DFT results

Calculations on a Zn atom (bonded to 4 O; 2.74 Å from the defect) at an O vacancy with one H 2.4 Å away (charge -1; as H on metal; the missing O was bonded to 4 Zn; the metals nearest to the vacant site are Zn at 1.6 Å, Zn at 1.6 Å, Zn at 1.8 Å, Zn at 2.3 Å and Zn at 3.2 Å) in amorphous Ga-Zn oxide (Ga:Zn = 1:5) with DFT (r2SCAN) (remark: such values missed their lab check; a learned potential made the glass; the structure isn't a minimum in HSE06; it may ionize in a larger cell; metals trap two of the electrons, and in HSE06 such forms are almost never as stable as charge +1; the sign means little, as η is near 1) yield a nuclear quadrupole coupling constant C_Q of ⁶⁷Zn of 24.8 MHz and a η_Q of 0.96. Calculations on a Zn atom (bonded to 3 O; 2.56 Å from the defect) at interstitial H (charge -1; as a hydroxyl; nearest metals Ga at 2.4 Å, Zn at 2.4 Å, Zn at 2.5 Å, Zn at 2.6 Å and Zn at 2.7 Å) in a-GaZnO (Ga:Zn = 1:2) with DFT (r2SCAN) (remark: such values missed their lab check; a learned potential made the glass; metals trap two of the electrons, and in HSE06 such forms are almost never as stable as charge +1) yield a nuclear quadrupole coupling constant C_Q of ⁶⁷Zn of -12.6 MHz and a η_Q of 0.44. With HSE06 on r2SCAN geometries, we obtain for a Zn atom (bonded to 4 O; 3.57 Å from the defect) at an O vacancy holding one H (charge +1; as H on metal; the missing O was bonded to 2 Ga and 2 Zn; nearest metals Ga at 1.8 Å, Ga at 2.1 Å, Zn at 2.4 Å, Zn at 2.4 Å and Zn at 3.5 Å) in a-GaZnO (Ga:Zn = 1:1) (remark: such values missed their lab check; a learned potential made the glass; the sign means little, as η is near 1) a nuclear quadrupole coupling constant C_Q of ⁶⁷Zn of -13.8 MHz. Calculations on a Zn atom (bonded to 4 O; 2.90 Å from the defect) at interstitial H (charge -1; as a hydroxyl; nearest metals Zn at 2.3 Å, Zn at 2.3 Å, Zn at 2.6 Å, In at 2.6 Å and In at 2.6 Å) in a-InZnO (In:Zn = 1:5) with LAK on r2SCAN geometries (remark: such values missed their lab check; a learned potential made the glass; metals trap two of the electrons, and in HSE06 such forms are almost never as stable as charge +1) yield a nuclear quadrupole coupling constant C_Q of ⁶⁷Zn of -8.5 MHz. Calculations on a Zn atom (neighbours O at 1.98, 1.99 and 2.01 Å; H at 1.76 Å; nearest metal Zn at 2.96 Å; 1.76 Å from the defect) at an O vacancy holding two H (charge +2; as one H on metal and a hydroxyl; the missing O was bonded to 1 In and 3 Zn; nearest metals Zn at 1.9 Å, Zn at 2.0 Å, In at 2.2 Å, Zn at 2.2 Å and Zn at 2.8 Å) in amorphous In-Zn oxide (In:Zn = 1:2) with DFT (r2SCAN) (remark: such values missed their lab check; a learned potential made the glass) yield a nuclear quadrupole coupling constant C_Q of ⁶⁷Zn of -17.0 MHz and a η_Q of 0.72. Calculations on a Zn atom (bonded to 4 O at 1.92 to 2.09 Å) in a-In–Ga–Zn–O with cation ratio In:Ga:Zn = 2:1:3 (melt-quench model no. 7, without defects) with DFT (r2SCAN) (remark: such values missed their lab check; a learned potential made the glass) yield a nuclear quadrupole coupling constant C_Q of ⁶⁷Zn of 38.0 MHz and a η_Q of 0.40. With DFT (r2SCAN), we obtain for a Zn atom (bonded to 4 O at 1.92 to 2.01 Å) in a-In–Ga–Zn–O with cation ratio In:Ga:Zn = 5:1:6 (melt-quench model no. 6, without defects) (remark: such values missed their lab check; a learned potential made the glass) a nuclear quadrupole coupling constant C_Q of ⁶⁷Zn of 29.6 MHz and a η_Q of 0.58. With HSE06 on r2SCAN geometries, we obtain for a Zn atom (bonded to 4 O; 3.65 Å from the defect) at an O vacancy holding one H (charge +1; as H on metal; the missing O was bonded to 4 Zn; nearest metals Zn at 1.8 Å, Zn at 2.1 Å, Zn at 2.7 Å, Zn at 2.8 Å and Ga at 3.5 Å) in amorphous In-Ga-Zn oxide (In:Ga:Zn = 1:3:6) (remark: such values missed their lab check; a learned potential made the glass) a nuclear quadrupole coupling constant C_Q of ⁶⁷Zn of 25.9 MHz.